DFT results

zinc-blende SiGe [F-43m], vanadium (V, which isn't a vacancy) on Si's site, an ordered alloy, charge -1, spin 1, about Td symmetry, nucleus: V with 4 Ge at 2.47 Å, part of the defect and with the most spin
functional: DD-PBE0 on HSE06 geometries
remark: transition-metal guests' couplings missed their lab check; the orbital term is left out, and may be large
⁵¹V isotropic HFCC: -34.9 MHz
A_dip(⁵¹V) (A_∥ = A_iso + 2A_dip): 0.00 MHz